According to PBE+D3(BJ), trigonal IPSn (P3m1, No. 156) has an average volume per atom of 28.0 A^3/atom.